* MgZnTe$_{2}$ (P3m1, #156): SevenNet-0 (machine-learned potential) atomic volume 32.0 Å³/atom